Calculated properties

## NO on CoSi(100) with mixed Co/Si termination, 1.17 nm² cell
RPBE//rev-vdW-DF2 results
remark: not checked against measurements; a forced packing, past saturation
ΔE_ads per adsorbate (mean, 15.4 nm^-2, negative = exothermic): -0.44 eV

## an adlayer of PF3 on Si-terminated CoSi2(111), 1.12 nm² cell
rev-vdW-DF2 results
remark: not checked against measurements; at best metastable in rev-vdW-DF2
ΔE_ads per adsorbate (mean, 5.4 nm^-2, negative = exothermic): -0.51 eV

## AlF on IrAl(110) with mixed Al/Ir termination, 1.02 nm² cell
r2SCAN+rVV10//rev-vdW-DF2 results
remark: not checked against measurements
ΔE_ads per adsorbate (mean, 11.7 nm^-2, negative = exothermic): -3.23 eV

## C6H6-covered Mo/Si-terminated tetragonal MoSi2(110), 1.61 nm² cell
RPBE//rev-vdW-DF2 results
remark: not checked against measurements
ΔE_ads per adsorbate (mean, 0.6 nm^-2, negative = exothermic): 0.31 eV
ΔE_ads per adsorbate (mean, 1.2 nm^-2, negative = exothermic): 0.33 eV
ΔE_ads per adsorbate (mean, 1.9 nm^-2, negative = exothermic): 0.34 eV
ΔE_ads per adsorbate (mean, 2.5 nm^-2, negative = exothermic): 0.40 eV
ΔE_ads per adsorbate (mean, 3.1 nm^-2, negative = exothermic): 0.40 eV
ΔE_ads per adsorbate (mean, 3.7 nm^-2, negative = exothermic): 0.45 eV